Calculated properties

crystal  symmetry  theory  heat of formation [eV atom⁻¹]
Sc$_{3}$Cu  Pnma  r2SCAN  -0.13
Sr$_{3}$Zn$_{8}$  Immm  r2SCAN  -0.24